Calculated properties

With GLLB-SC, we obtain for a sheet of PtPdSe2S2 an effective mass of electrons of 0.61 m_e.
Calculations on AuLi3Se2 in No. 67 with DFT-PBE yield an effective mass of electrons of 0.43 m_e.
Calculations on NaAgH2O2 in Pma2 (+1.2% biaxial strain in the (010) plane) with DFT-PBEsol yield an effective mass of electrons of 0.64 m_e.
With PW91, we obtain for CaB2PtO6 in R-3 (+0.5% biaxial strain in the (10-10) plane) (remark: doubtful) an effective mass of electrons of 2.81 m_e.
With DFT-r2SCAN, we obtain for Hf3Ti3N4O6 in Cm (-1.2% biaxial strain in the (001) plane) an effective mass of electrons of 1.05 m_e.
Calculations on CdInAlO4 in No. 74 (+2.4% equibiaxial strain in (001)) with DFT-PBE yield an effective mass of electrons of 0.20 m_e.
With DFT-PBE, we obtain for Lu2InGaO6 in No. 187 an effective mass of electrons of 0.33 m_e.
With DFT-r2SCAN, we obtain for PbBi2TiO6 in R3 (remark: doubtful) an effective mass of electrons of 0.82 m_e.
Calculations on Ge2COS in No. 9 (under biaxial strain of +1.5% in the (001) plane, other dimensions fixed) with DFT-PBEsol yield an effective mass of electrons of 0.36 m_e.
With DFT-PBEsol, we obtain for Zn2SnSiO6 in No. 146 an effective mass of electrons of 0.26 m_e.
With GFN1-xTB (tight binding), we obtain for SnSi5Ge6 in No. 8 (under uniaxial strain of +1.2% in the [100] direction) (remark: doubtful: the gap is so narrow that the bands may be inverted) an effective mass of electrons of 0.29 m_e.
With DFT (LDA), we obtain for InGaPAs in No. 115 (+1.5% equibiaxial strain in (001)) (remark: doubtful: the gap is so narrow that the bands may be inverted) an effective mass of electrons of 0.02 m_e.